Calculated properties

## orthorhombic Al4CO4 (No. 36), (110) surface, 9.6 Å film
rSCAN results
electron affinity: 3.9 eV

## hexagonal Zr5NiSb3 (zirconium nickel antimonide) (No. 193), Sc-on-Zr substitution (8-fold site), 1 in 20
OFR2 results
remark: doubtful: it includes the strain energy of another functional's geometry
substitution energy: 0.0 eV